Computed values

Crystal, Space group, System, Method, Calculated band-gap energy [eV]
Si2C, I41/amd, "(110) surface, 6.9 Å film", HSE06, 0.00
SrH4N2, I41/amd, "(110) surface, 9.6 Å film", r2SCAN, 2.84
Ga₂Al₃P₃Sb₂, "Imm2, No. 44", "(100) facet, 8.1 Å thick layer", HSEsol, 1.70
ScPdAuZn, "F4̄3m, No. 216", "(110) facet, 13.5 Å thick layer", HISS+SOC, 0.00
Zr2Ti4MoN7, C2/m, -, HSE06, 0.00
Fe₂NiSn₃, "Cmmm, No. 65", -, PBEsol, 0.00
Pd8AgZn2, Immm, "(010) surface, 10.3 Å film", HSEsol, 0.00
LuBiO₃, "Pnma, No. 62", "(100) facet, 12.2 Å thick layer", HISS+SOC, 3.59
Zr₂CoPt, "Pmc2₁, No. 26", -, HSE03, 0.00
Fe3RhCo2, P4/mmm, "(110) surface, 8.1 Å film", HSE06, 0.00
SrIr₂SnSb, "P4/nmm, No. 129", -, HSE12s, 0.00
Sr₂HgAsSb, "Cmc2₁, No. 36", -, HSE06, 0.43
RbMgBi, "P4/nmm, No. 129", -, HISS, 1.14
Rh3Pt, I4/mmm, "(100) surface, 3.8 Å film", PBEsol, 0.00
NbSnS₂Se₂, "C2/m, No. 12", "two-dimensional crystal, 1 ML", HSE06+D3(BJ), 0.00
ordered YP₀.₈Sb₀.₂, "R3̄m, No. 166", -, BEEF-vdW, 0.00
AuAg4In, -, "(100) film, about 13 Å thick (on the ordered crystal's own axes)", HSE06, 0.00
MgSc₅Pt₄, "P4/mmm, No. 123", "(110) facet, 9.4 Å thick layer", mBEEF, 0.00
Fe₈Ga, "I4/mmm, No. 139", -, PBEsol, 0.00
ordered CdI₀.₂₅Br₁.₇₅, "Pm, No. 6", -, HSEsol, 3.13
LaAgMoWO₈, "I4̄, No. 82", -, HSE12s, 4.37
Au₂Pd₃Sn₂, "C2/m, No. 12", "(001) facet, 13.0 Å thick layer", r2SCAN, 0.00
Hf₂RuSi₂, "C2/m, No. 12", -, HSE06, 0.00
GaAsO₄, "C222₁, No. 20", "(110) facet, 5.0 Å thick layer", optPBE-vdW, 3.61